Simulation summary

Ge$_{3}$Bi$_{11}$SeTe$_{21}$ in #157; GAM; largest spin moment on one atom: 0.155 μB
Pt3CuAl2 in P4/mmm, (110) surface, 4.0 Å film; r2SCAN; work function: 4.85 eV